At the DFT-r2SCAN level, a solid solution of chlorine in rhodium at a temperature of 650 K shows a free energy of segregation to grain boundaries of -1.440 eV, a segregation energy at the deepest site of -1.593 eV and a volume added per dissolved atom of 4.217 Å³.
At the r2SCAN with hybrid band edges level, amorphous Ga0.8Ti0.2O1.6 on GaN (remark: a learned potential made the glass; this method failed a lab check: barrier for electrons) shows an electron barrier of 0.896 eV.